{"compound": "manganese iridium silicide Mn2IrSi", "space_group": "F-43m", "method": "DFT (r2SCAN)", "average Mn Bader charge [e]": 0.65, "average Ir Bader charge [e]": -1.49, "average Si Bader charge [e]": 0.19}
{"compound": "ZrGaSi", "space_group": "Cmcm", "method": "DFT (r2SCAN)", "average Zr Bader charge [e]": 1.38, "average Ga Bader charge [e]": -0.39, "average Si Bader charge [e]": -0.99}
{"compound": "Na3Ba2YbBiSb2", "space_group": "Amm2", "method": "r2SCAN+rVV10", "average Na Bader charge [e]": 0.77, "average Ba Bader charge [e]": 1.22, "average Yb Bader charge [e]": 1.32, "average Bi Bader charge [e]": -2.06, "average Sb Bader charge [e]": -2.00}
{"compound": "potassium tantalum telluride KTa2Te4", "space_group": "C2/m", "method": "r2SCAN+rVV10", "average K Bader charge [e]": 0.78, "average Ta Bader charge [e]": 1.12, "average Te Bader charge [e]": -0.76}
{"compound": "Y3PdZn3", "space_group": "Imm2", "method": "DFT (r2SCAN)", "average Y Bader charge [e]": 1.55, "average Pd Bader charge [e]": -1.45, "average Zn Bader charge [e]": -1.06}
{"compound": "Eu2(CO3)3", "space_group": "C2", "method": "DFT (r2SCAN)", "average Eu Bader charge [e]": 2.22, "average C Bader charge [e]": 2.38, "average O Bader charge [e]": -1.29}
{"compound": "yttrium copper sulfide YCuS2", "space_group": "P2/m", "method": "DFT (r2SCAN)", "average Y Bader charge [e]": 1.98, "average Cu Bader charge [e]": 0.50, "average S Bader charge [e]": -1.24}
{"compound": "ZnMnGe2O6", "space_group": "P21/c", "method": "r2SCAN+U", "average Zn Bader charge [e]": 1.38, "average Mn Bader charge [e]": 1.58, "average Ge Bader charge [e]": 2.48, "average O Bader charge [e]": -1.32}
{"compound": "Zn2P2S6", "space_group": "R-3", "method": "r2SCAN+rVV10", "average Zn Bader charge [e]": 1.01, "average P Bader charge [e]": 1.27, "average S Bader charge [e]": -0.76}
{"compound": "Ge2ON2", "space_group": "Cmc21", "method": "DFT (r2SCAN)", "average Ge Bader charge [e]": 2.28, "average O Bader charge [e]": -1.29, "average N Bader charge [e]": -1.63}
{"compound": "La3P2Se", "space_group": "Immm", "method": "r2SCAN+rVV10", "average La Bader charge [e]": 1.67, "average P Bader charge [e]": -1.80, "average Se Bader charge [e]": -1.40}
{"compound": "C3H10NI", "space_group": "P21/m", "method": "r2SCAN+rVV10", "average C Bader charge [e]": 0.23, "average H Bader charge [e]": 0.11, "average N Bader charge [e]": -1.09, "average I Bader charge [e]": -0.71}
{"compound": "cobalt nickel platinum nitride Co2NiPtN", "space_group": "P4/mmm", "method": "DFT (r2SCAN)", "average Co Bader charge [e]": 0.79, "average Ni Bader charge [e]": 0.55, "average Pt Bader charge [e]": -0.79, "average N Bader charge [e]": -1.34}
{"compound": "Nb4Ir5Ga", "space_group": "Pmmm", "method": "DFT (r2SCAN)", "average Nb Bader charge [e]": 1.28, "average Ir Bader charge [e]": -1.14, "average Ga Bader charge [e]": 0.57}
{"compound": "cesium thallium bromide CsTl2Br4", "space_group": "Cmcm", "method": "r2SCAN+rVV10", "average Cs Bader charge [e]": 0.85, "average Tl Bader charge [e]": 0.76, "average Br Bader charge [e]": -0.59}
{"compound": "rhodium sulfide Rh3S8", "space_group": "P21/c", "method": "DFT (r2SCAN)", "average Rh Bader charge [e]": 0.54, "average S Bader charge [e]": -0.20}
{"compound": "SrAlB3O6F2", "space_group": "P21/c", "method": "DFT (r2SCAN)", "average Sr Bader charge [e]": 1.74, "average Al Bader charge [e]": 2.62, "average B Bader charge [e]": 2.43, "average O Bader charge [e]": -1.65, "average F Bader charge [e]": -0.89}
{"compound": "iron indium oxide Fe2InO4", "space_group": "C2/m", "method": "r2SCAN+U", "average Fe Bader charge [e]": 1.67, "average In Bader charge [e]": 1.95, "average O Bader charge [e]": -1.32}
{"compound": "Ag2MgP2S6", "space_group": "C2/c", "method": "r2SCAN+rVV10", "average Ag Bader charge [e]": 0.42, "average Mg Bader charge [e]": 1.70, "average P Bader charge [e]": 1.24, "average S Bader charge [e]": -0.84}
{"compound": "lanthanum gadolinium sulfide LaGd3S6", "space_group": "P21/m", "method": "DFT (r2SCAN)", "average La Bader charge [e]": 1.94, "average Gd Bader charge [e]": 1.95, "average S Bader charge [e]": -1.30}
{"compound": "copper palladium fluoride CuPd2F6", "space_group": "C2/c", "method": "r2SCAN+U+rVV10", "average Cu Bader charge [e]": 1.29, "average Pd Bader charge [e]": 1.18, "average F Bader charge [e]": -0.61}
{"compound": "palladium indium selenide Pd7InSe2", "space_group": "I4/mmm", "method": "DFT (r2SCAN)", "average Pd Bader charge [e]": -0.07, "average In Bader charge [e]": 0.86, "average Se Bader charge [e]": -0.18}
{"compound": "intermetallic MgRh8", "space_group": "I4/mmm", "method": "DFT (r2SCAN)", "average Mg Bader charge [e]": 1.61, "average Rh Bader charge [e]": -0.20}
{"compound": "KHg(SCN)3", "space_group": "P21/m", "method": "DFT (r2SCAN)", "average K Bader charge [e]": 0.90, "average Hg Bader charge [e]": 0.62, "average C Bader charge [e]": 0.60, "average N Bader charge [e]": -1.33, "average S Bader charge [e]": 0.23}